Computed values

At the PET-MAD-S 1.6 (machine-learned potential) level, BaZnGaSn2 [I-4m2] shows a c44 of 23.25 GPa, a Poisson's ratio (Voigt–Reuss–Hill average) of 0.382, a polycrystalline P-wave velocity of 2.994 km s⁻¹, an aggregate shear-wave velocity VS of 1.309 km s⁻¹ and a θD from the mean sound velocity of 146.9 K.
At the MACE-MPA-0 (machine-learned potential) level, InB5P3Sb3 [P3m1] shows a c44 of 8.44 GPa and a Poisson's ratio (Voigt–Reuss–Hill average) of 0.337.
According to SevenNet-l3i5 (machine-learned potential), ordered RbNa0.5Li0.5Se [P-4m2] has a c44 of 10.30 GPa, a Poisson's ratio (Voigt–Reuss–Hill average) of 0.265, a polycrystalline P-wave velocity of 3.228 km s⁻¹, an aggregate shear-wave velocity VS of 1.826 km s⁻¹ and a θD from the mean sound velocity of 195.2 K.
According to MACE-MPA-0 (machine-learned potential), AgInGeO4 [I-4] has a c44 of 21.27 GPa, a Poisson's ratio (Voigt–Reuss–Hill average) of 0.365, a polycrystalline P-wave velocity of 4.030 km s⁻¹, an aggregate shear-wave velocity VS of 1.857 km s⁻¹ and a θD from the mean sound velocity of 240.4 K.
According to MACE-MPA-0 (machine-learned potential), Sr3SeTe2 [P-3m1] has a c44 of 28.06 GPa, a Poisson's ratio (Voigt–Reuss–Hill average) of 0.238, a polycrystalline P-wave velocity of 3.727 km s⁻¹, an aggregate shear-wave velocity VS of 2.185 km s⁻¹ and a θD from the mean sound velocity of 219.2 K.
According to hybrid DFT (HSE06), AgAlSn [F-43m] has a c44 of 18.84 GPa, a Poisson's ratio (Voigt–Reuss–Hill average) of 0.412, a polycrystalline P-wave velocity of 3.642 km s⁻¹, an aggregate shear-wave velocity VS of 1.409 km s⁻¹ and a θD from the mean sound velocity of 169.7 K.
According to PET-OMAD-S (machine-learned potential), Hg5S4Se [I4/mmm] has a c44 of 21.23 GPa, a Poisson's ratio (Voigt–Reuss–Hill average) of 0.357, a polycrystalline P-wave velocity of 3.331 km s⁻¹, an aggregate shear-wave velocity VS of 1.573 km s⁻¹ and a θD from the mean sound velocity of 191.7 K.
According to PET-OMat-S (machine-learned potential), Ca2Rh [I4/mcm] has a c44 of 12.28 GPa, a Poisson's ratio (Voigt–Reuss–Hill average) of 0.305, a polycrystalline P-wave velocity of 4.208 km s⁻¹, an aggregate shear-wave velocity VS of 2.230 km s⁻¹ and a θD from the mean sound velocity of 250.1 K.
At the PET-OMat-S (machine-learned potential) level, TiNiAg [I4mm] shows a c44 of 68.59 GPa and a Poisson's ratio (Voigt–Reuss–Hill average) of 0.322.
According to PET-OMAD-S (machine-learned potential), In4Al3Sb6As [R3m] has a c44 of 20.35 GPa, a Poisson's ratio (Voigt–Reuss–Hill average) of 0.293, a Vickers hardness (empirical model) of 3.367 GPa, a polycrystalline P-wave velocity of 3.864 km s⁻¹, an aggregate shear-wave velocity VS of 2.089 km s⁻¹ and a θD from the mean sound velocity of 220.4 K.
According to PET-OMAD-S (machine-learned potential), ZrSn2O6 [P-31m] has a c44 of 121.8 GPa, a Poisson's ratio (Voigt–Reuss–Hill average) of 0.290, a polycrystalline P-wave velocity of 6.935 km s⁻¹, an aggregate shear-wave velocity VS of 3.768 km s⁻¹ and a θD from the mean sound velocity of 543.7 K.
According to CHGNet 0.3.0 (machine-learned potential), CaVO2 [R-3m] (remark: not the ground state) has a c44 of 57.63 GPa, a Poisson's ratio (Voigt–Reuss–Hill average) of 0.289, a polycrystalline P-wave velocity of 6.674 km s⁻¹, an aggregate shear-wave velocity VS of 3.634 km s⁻¹ and a θD from the mean sound velocity of 520.8 K.
At the SG4 level, Cu2P [Fm-3m] shows a c44 of 60.82 GPa, a direction-averaged Drude plasma frequency of 7.041 eV, an orientationally averaged ρλ figure of merit of 8.144 10⁻¹⁶ Ω m², a Poisson's ratio (Voigt–Reuss–Hill average) of 0.335, a polycrystalline P-wave velocity of 5.648 km s⁻¹ and an aggregate shear-wave velocity VS of 2.815 km s⁻¹.
According to PET-OMat-S (machine-learned potential), Sr2AgSb [R-3m] has a c44 of 22.36 GPa, a Poisson's ratio (Voigt–Reuss–Hill average) of 0.240, a polycrystalline P-wave velocity of 3.357 km s⁻¹, an aggregate shear-wave velocity VS of 1.964 km s⁻¹ and a θD from the mean sound velocity of 204.6 K.
According to hybrid DFT (HSE06), Ir2Zn3 [P-3m1] has a c44 of 39.89 GPa, a Poisson's ratio (Voigt–Reuss–Hill average) of 0.330, a polycrystalline P-wave velocity of 4.334 km s⁻¹, an aggregate shear-wave velocity VS of 2.183 km s⁻¹ and a θD from the mean sound velocity of 290.6 K.
At the PET-OMat-S (machine-learned potential) level, Ti3Zn2Al [P4/mmm] shows a c44 of 95.47 GPa, a Poisson's ratio (Voigt–Reuss–Hill average) of 0.298, a polycrystalline P-wave velocity of 5.642 km s⁻¹, an aggregate shear-wave velocity VS of 3.024 km s⁻¹ and a θD from the mean sound velocity of 401.1 K.